formula & space group & case & theory & remark & result \\
\hline
Pt9ZrMg2 & P4/mmm, no. 123 & point defect Ni_Pt (site 1 of 4), 1/18 substitution & optB88-vdW & - & density of states within about 0.4 eV of the Fermi energy 0.730 states/eV per atom \\
1T-platinum(IV) selenide & - & - & DFT-LDA & doubtful: it relaxed to a cell whose proportions differ from the given one's by over 8% & density of states within about 0.4 eV of the Fermi energy 0.290 states/eV per atom \\
Y2ScNiZn2 & P2/m & - & WC & - & density of states within about 0.4 eV of the Fermi energy 0.768 states/eV per atom \\
Fe5Si & Cmmm, no. 65 & - & r2SCAN meta-GGA & - & density of states within about 0.4 eV of the Fermi energy 0.620 states/eV per atom; spin polarization near the Fermi level -21.02 %; maximum atom-resolved spin moment 2.548 μ_B \\
Ga2CaSr2Ge2 & Immm, no. 71 & point defect V_Ca^0, 35 atoms/cell & HSE06 hybrid DFT & - & density of states within about 0.4 eV of the Fermi energy 0.204 states/eV per atom \\
Al3Ni5 & Cmmm, no. 65 & - & OFR2 & - & density of states within about 0.4 eV of the Fermi energy 0.459 states/eV per atom \\
TiHfN2 & P6_3/mmc, no. 194 & point defect N_i^0, 32 atoms/cell & r2SCAN meta-GGA & - & density of states within about 0.4 eV of the Fermi energy 0.159 states/eV per atom \\
AlCuZr & P-6m2, no. 187 & - & DFT (PBEsol) & - & density of states within about 0.4 eV of the Fermi energy 0.631 states/eV per atom \\